{"formula": "Co3Li4O16P4V", "sg": "Pm, #6", "xc": "r²SCAN+U", "mean Bader basin volume (Li) [Å³]": 3.1, "mean Bader basin volume (Co) [Å³]": 9.7, "mean Bader basin volume (V) [Å³]": 10.5, "mean Bader basin volume (P) [Å³]": 2.8, "mean Bader basin volume (O) [Å³]": 13.9}
{"formula": "Ti5Sb3Se", "sg": "P63/mcm", "xc": "r²SCAN", "resistivity times mean free path along worst axis [×10⁻¹⁶ Ω m²]": 23.0, "spin polarisation of current [%]": 7}
{"formula": "YScRuRh", "sg": "F-43m", "xc": "r²SCAN", "states at the Fermi level [per eV per atom]": 0.46}
{"formula": "Zr2IrCu", "sg": "P21/m", "xc": "r²SCAN", "calculated band gap with spin-orbit coupling [eV]": 0.00}
{"formula": "Pd3Se4", "sg": "R-3m", "xc": "r²SCAN+rVV10", "mean Bader charge (Pd) [e]": 0.15, "mean Bader charge (Se) [e]": -0.12}
{"formula": "As3LaY2", "sg": "P-3m1, #164", "xc": "r²SCAN+rVV10", "elastic constant (C11) [GPa]": 144, "elastic constant (C12) [GPa]": 39.3, "elastic constant (C13) [GPa]": 53.0, "elastic constant (C33) [GPa]": 133, "elastic constant (C44) [GPa]": 66.3, "elastic constant (C14) [GPa]": 18.9}
{"formula": "Sc2Si", "sg": "Pnma", "xc": "r²SCAN", "field gradient Vzz (Si) [×10²¹ V/m²]": 1.64, "field gradient's asymmetry (Si)": 0.74}
{"formula": "AgAl6Zn5", "sg": "Cmmm, #65", "xc": "r²SCAN", "bulk modulus [GPa]": 90}
{"formula": "Ag3Cl2F6U", "sg": "C2/m, #12", "xc": "r²SCAN+U", "net magnetic moment [μB/atom]": 0.08}
{"formula": "GePd6Si2", "sg": "P-62m, #189", "xc": "r²SCAN", "formation energy [eV/atom]": -0.61}
{"formula": "MoPt3", "sg": "Pmmn, #59", "xc": "r²SCAN", "bulk modulus [GPa]": 290}
{"formula": "GeSiV", "sg": "P3212, #153", "xc": "r²SCAN", "plasma frequency [eV]": 2.76, "rms Fermi velocity [×10⁵ m/s]": 3.04, "resistivity times mean free path [×10⁻¹⁶ Ω m²]": 23.3, "lowest plasma frequency [eV]": 2.46, "highest plasma frequency [eV]": 3.27, "resistivity times mean free path along best axis [×10⁻¹⁶ Ω m²]": 19.6}
{"formula": "diyttrium carbide", "sg": "Fd-3m, #227", "xc": "r²SCAN", "reflectance (450 nm) [%]": 29, "reflectance (550 nm) [%]": 44, "reflectance (633 nm) [%]": 37, "reflectance (650 nm) [%]": 36}
{"formula": "AgMg6Rh5", "sg": "Cmmm, #65", "xc": "r²SCAN", "plasma frequency [eV]": 5.15, "rms Fermi velocity [×10⁵ m/s]": 6.17, "resistivity times mean free path [×10⁻¹⁶ Ω m²]": 12.4, "lowest plasma frequency [eV]": 4.70, "highest plasma frequency [eV]": 5.48, "resistivity times mean free path along best axis [×10⁻¹⁶ Ω m²]": 11.2}
{"formula": "CoGa3Ir2", "sg": "P4/mmm, #123", "xc": "r²SCAN", "mean Bader charge (Co) [e]": -0.23, "mean Bader charge (Ir) [e]": -0.93, "mean Bader charge (Ga) [e]": 0.70}
{"formula": "AuCa5Rh2", "sg": "I4/mcm, #140", "xc": "r²SCAN", "formation energy [eV/atom]": -0.49}